Calculated properties

Calculations on HfFeIr2 (P4/mmm) with GGA-PBEsol yield a density of states N(E) averaged over approximately EF ± 0.2 eV of 1.008 states/eV per atom, a mean Fermi speed of 3.681 10⁵ m/s, a spin polarization P close to the Fermi level of -40.56 %, a GH of 121.6 GPa, an E_VRH of 313.4 GPa and a stiffness matrix element C11 of 349.6 GPa.
With WC, we obtain for InAlNSb (P3m1) a density of states N(E) averaged over approximately EF ± 0.2 eV of 0.278 states/eV per atom.
With r2SCAN-L, we obtain for C40 titanium disilicide (P6_222) a density of states N(E) averaged over approximately EF ± 0.2 eV of 0.395 states/eV per atom.
With DFT-LDA, we obtain for AgF2 (Cmce) (+0.5% biaxial strain in the (010) plane) a density of states N(E) averaged over approximately EF ± 0.2 eV of 0.577 states/eV per atom, a total energy per atom referenced to zero strain of 0.298 meV per atom and an average of the two in-plane principal stresses (tension taken as positive) of 0.797 GPa.
With MS-PBEl, we obtain for Ca2RuTaO6 (C2/m) a density of states N(E) averaged over approximately EF ± 0.2 eV of 0.351 states/eV per atom, a spin polarization P close to the Fermi level of -98.16 % and a largest single-site spin moment (m_max) of 0.774 Bohr magnetons.
Calculations on Hf5Ga2Si3 (R-3m) with GGA-PBEsol yield a density of states N(E) averaged over approximately EF ± 0.2 eV of 0.477 states/eV per atom.
With r²SCAN, we obtain for Sr5Pd (P4/mmm) a density of states N(E) averaged over approximately EF ± 0.2 eV of 0.881 states/eV per atom.
Calculations on EuCoZn3 (Pm-3m) with rev-vdW-DF2+U+SOC yield a density of states N(E) averaged over approximately EF ± 0.2 eV of 0.498 states/eV per atom, a largest single-site spin moment (m_max) of 6.723 Bohr magnetons and a maximum absolute m_orb over all atomic sites of 0.024 Bohr magnetons.
With GGA-PBEsol, we obtain for FeIr8 (I4/mmm) ((001)-plane biaxial strain: +3%) a density of states N(E) averaged over approximately EF ± 0.2 eV of 0.994 states/eV per atom, a spin polarization P close to the Fermi level of 13.54 %, a largest single-site spin moment (m_max) of 2.351 Bohr magnetons, a total energy per atom referenced to zero strain of 43.55 meV per atom and an average of the two in-plane principal stresses (tension taken as positive) of 15.92 GPa.
With HSE, we obtain for V3Rh2Pt (P4/mmm) a density of states N(E) averaged over approximately EF ± 0.2 eV of 0.721 states/eV per atom.
With SG4, we obtain for L21 Ni2CuSn ((111)-plane biaxial strain: -2%) a density of states N(E) averaged over approximately EF ± 0.2 eV of 0.523 states/eV per atom, a mean Fermi speed of 6.294 10⁵ m/s, a total energy per atom referenced to zero strain of 11.29 meV per atom and an average of the two in-plane principal stresses (tension taken as positive) of -7.096 GPa.
With r²SCAN, we obtain for Au3In4Sn (P4mm) a density of states N(E) averaged over approximately EF ± 0.2 eV of 0.324 states/eV per atom.
Calculations on ordered Hf2In0.5Ga0.5 (Cmmm) with DFT-LDA yield a density of states N(E) averaged over approximately EF ± 0.2 eV of 0.457 states/eV per atom.
With GGA-PBEsol, we obtain for Ti3MoC3N (R3m) ((10-10)-plane biaxial strain: -2.25%) a density of states N(E) averaged over approximately EF ± 0.2 eV of 0.362 states/eV per atom, a total energy per atom referenced to zero strain of 20.58 meV per atom and an average of the two in-plane principal stresses (tension taken as positive) of -15.42 GPa.
With DFT-LDA, we obtain for Ba2Pd6GaAs (R-3m) a density of states N(E) averaged over approximately EF ± 0.2 eV of 0.330 states/eV per atom.
With BEEF-vdW, we obtain for TiB (Pnma) a density of states N(E) averaged over approximately EF ± 0.2 eV of 0.511 states/eV per atom.